Computed values

crystal, symmetry, system, method, result, experiment
BaCuP, P63/mmc, +0.5% uniaxial strain along [0001], GGA-PBE, computed band gap 0.00 eV, -
ordered InSe0.25S0.75, No. 156, -, PET-OMAD-S+D3(BJ) (machine-learned potential), formation energy -0.54 eV per atom, -
ordered GaP0.75As0.25, No. 38, external pressure of 3 GPa, GW (G₀W₀@PBEsol), computed band gap 1.89 eV, "GaP0.75As0.25 (alloy, F-43m): band gap = 2.12 eV (300 K, indirect, single-crystal epitaxial film, optical measurement)"
O6Pb2SnTi, No. 25, strained +1.8% in shear between [010] and [001], GGA-PBEsol, energy relative to the unstrained cell 0.246 meV/atom; shear stress 0.677 GPa, -
Ge5Si9, No. 160, -, HSE03, computed band gap 0.76 eV, -
Se4SnTi, No. 10, external pressure of 4 GPa, PBE+D3(BJ), lattice constant a 5.547 Å; lattice constant b 3.586 Å; lattice constant c 6.500 Å; density 6.196 g/cm³; mean distance to the nearest neighbour 2.569 Å; mean distance from the Ti site to its 6 nearest neighbours 2.547 Å, -
NbO8Ti2Zr, No. 21, -, SevenNet-l3i5 (machine-learned potential), shear modulus (Hill average) 31.46 GPa; Young's modulus (Hill average) 88.65 GPa, -
Ga2InO6Sc, No. 164, -, r²SCAN, elastic constant C13 144.5 GPa; elastic constant C33 294.4 GPa; elastic constant C44 107.8 GPa; Poisson's ratio (Hill average) 0.310; longitudinal speed of sound in a polycrystal 7.373 km/s; transverse speed of sound in a polycrystal 3.870 km/s, -